DFT results

Q: What does r²SCAN give for a regular Si-Si bond with an added F atom near the SiO$_{2}$/Si$_{0.5}$Ge$_{0.5}$(001) interface, Si$_{0.5}$Ge$_{0.5}$ strained to Si (Si$_{0.5}$Ge$_{0.5}$ side of interface 1, d = 1.6 Å) (remark: one site in one model; not checked against measurements)?
A: The detachment energy of fluorine as a free atom, with the charge state staying at +1 is 5.57 eV and the binding energy with respect to free atomic fluorine (positive if favorable) for a Fermi level at the Si$_{0.5}$Ge$_{0.5}$ valence band edge is 4.01 eV.

Task: estimate the r²SCAN result for an O vacancy with added F near the Al$_{2}$O$_{3}$/GaN(0001) interface (Al$_{2}$O$_{3}$/GaN interface #2 (N-polar, (000$\bar{1}$)), 1.1 Å on the amorphous Al$_{2}$O$_{3}$ side) (remark: one site in one model; the defect moves or rebonds away from this site; not checked against measurements).
Answer: fluorine binding energy referenced to the isolated atom (Fermi energy at the center of the GaN bandgap, positive if favorable) 6.75 eV and E$_{b}$ vs. free F atom (E$_{F}$ = E$_{c}$ of GaN, > 0 if bound) 5.57 eV

Task: estimate the r²SCAN result for an O vacancy with added F near the interface of SiO2 on the polar faces of 4H-SiC (0.7 Å into the amorphous SiO2 from interface 2, the C face, (000-1), of 4H-SiC against SiO2) (remark: one site in one model; not checked against measurements).
Answer: detachment energy of fluorine as a free atom, with the charge state staying at +1 5.38 eV

Q: What does HISS give for defect complex of an oxygen vacancy and an added fluorine atom near the a-HfO$_{2}$/a-Al$_{2}$O$_{3}$ heterointerface (0.9 Å deep in a-Al$_{2}$O$_{3}$, measured from interface 1) (remark: one site in one model; not checked against measurements)?
A: The detachment energy of fluorine as a free atom, with the charge state staying at +1 is 7.61 eV and the binding energy E$_{b}$ referenced to an isolated F atom, positive for a bound state, for the Fermi level at the conduction band minimum of amorphous HfO$_{2}$ is 5.30 eV.

Q: What does r²SCAN give for a Si dangling bond (backed by three O) with added F near the interface of nitrided SiO2 on Si(110) (6.1 Å deep in a-SiO$_{2}$, measured from interface 1) (remark: one site in one model; the site was built around H, so may be tight; a lower structure may be missing; not checked against measurements)?
A: The detachment energy of fluorine as a free atom, with the charge state staying at 0 is 7.04 eV, the binding energy relative to an isolated F atom with the Fermi level at the Si valence band maximum (positive = bound) is 6.96 eV, the binding energy relative to an isolated F atom with the Fermi level at Si midgap (positive = bound) is 7.04 eV and the energy required to remove F as a free atom with E$_{F}$ at the bottom of the Si conduction band is 7.04 eV.

Task: estimate the HISS result for an N vacancy with added F near the interface of SiO$_{2}$ on the polar faces of GaN (interface 2 (SiO$_{2}$ on N-polar GaN(000$\bar{1}$)), 5.9 Å into the GaN) (remark: one site in one model; an unsure charge correction; not checked against measurements).
Answer: binding energy with respect to free atomic fluorine (positive if favorable) for a Fermi level at the GaN valence band edge 5.29 eV

Task: estimate the r²SCAN result for an O vacancy with added F near the interface of orthorhombic Hf$_{0.5}$Zr$_{0.5}$O$_{2}$(100) on amorphous SiO$_{2}$ (in orthorhombic Hf$_{0.5}$Zr$_{0.5}$O$_{2}$, 3.0 Å from interface 1) (remark: one site in one model; not checked against measurements).
Answer: detachment energy of fluorine as a free atom, with the charge state staying at +1 7.11 eV and binding energy (positive if bound) relative to a free F atom (Fermi level at the CBM of orthorhombic Hf0.5Zr0.5O2) 5.71 eV

Q: What does HSE06 give for substitutional Sn on an In site with added F near the amorphous HfO$_{2}$/amorphous In$_{2}$O$_{3}$ interface (6.6 Å deep in a-In$_{2}$O$_{3}$, measured from interface 1) (remark: one site in one model; includes a wider rearrangement of the stack; not checked against measurements)?
A: The binding energy E$_{b}$ referenced to an isolated F atom, positive for a bound state, for the Fermi level at the conduction band minimum of amorphous In$_{2}$O$_{3}$ is 2.65 eV.

Task: estimate the r²SCAN result for substitutional W on an Ga site with added F near the amorphous HfO$_{2}$/amorphous InGaZnO$_{4}$ interface (6.1 Å deep in a-InGaZnO$_{4}$, measured from interface 1) (remark: one site in one model; includes a wider rearrangement of the stack; an unsure charge correction; not checked against measurements).
Answer: binding energy of F relative to a free F atom (positive if bound), Fermi level at the VBM of amorphous InGaZnO$_{4}$ 1.82 eV, binding energy E$_{b}$ referenced to an isolated F atom, positive for a bound state, for the Fermi level at the middle of the amorphous InGaZnO$_{4}$ band gap 2.57 eV and binding energy E$_{b}$ referenced to an isolated F atom, positive for a bound state, for the Fermi level at the conduction band minimum of amorphous InGaZnO$_{4}$ 3.33 eV

Task: estimate the r²SCAN result for an N dangling bond (backed by three Ga) with added F near the interface of Si3N4 on the polar faces of GaN (1.0 Å into the GaN from interface 2, the N face, (000-1), of GaN against Si3N4) (remark: one site in one model; the site was built around H, so may be tight; a lower structure may be missing; the passivant doesn't stay bonded at the defect; the defect moves or rebonds away from this site; its depth differs with its charge; not checked against measurements).
Answer: detachment energy of fluorine as a free atom, with the charge state staying at -1 3.31 eV, fluorine binding energy referenced to the isolated atom (Fermi energy at the center of the GaN bandgap, positive if favorable) 3.40 eV and E$_{b}$ vs. free F atom (E$_{F}$ = E$_{c}$ of GaN, > 0 if bound) 4.58 eV

Q: What does r²SCAN give for the Si-Si + F complex at a regular bond near the Si$_{4}$O$_{5}$N$_{2}$/Si(001) interface (0.1 Å deep in a-Si$_{4}$O$_{5}$N$_{2}$, measured from interface 2) (remark: one site in one model; a lower state of another sort isn't counted; its depth differs with its charge; not checked against measurements)?
A: The detachment energy of fluorine as a free atom, with the charge state staying at 0 is 3.97 eV and the binding energy relative to an isolated F atom with the Fermi level at Si midgap (positive = bound) is 3.97 eV.

Task: estimate the HISS result for an As vacancy with added F near the interface of Al2O3 on In-terminated InAs(001) (2.0 Å into the InAs from interface 1, the upper cation-terminated (001) face of InAs against Al2O3) (remark: one site in one model; includes a wider rearrangement of the stack; the defect moves or rebonds away from this site; its depth differs with its charge; not checked against measurements).
Answer: detachment energy of fluorine as a free atom, with the charge state staying at +2 4.29 eV, binding energy with respect to free atomic fluorine (positive if favorable) for a Fermi level at the InAs valence band edge 3.75 eV and fluorine binding energy referenced to the isolated atom (Fermi energy at the center of the InAs bandgap, positive if favorable) 4.03 eV